Calculated properties

At the DFT (PBE) level, NaS2Sn [Fd-3m] shows a D(E) averaged from about 0.4 eV below to about 0.4 eV above EF of 0.482 states/eV per atom.
At the LAK level, Al3C5Ta3 [P6_3/mmc] (pressurized to 20 GPa) shows a D(E) averaged from about 0.4 eV below to about 0.4 eV above EF of 0.210 states/eV per atom.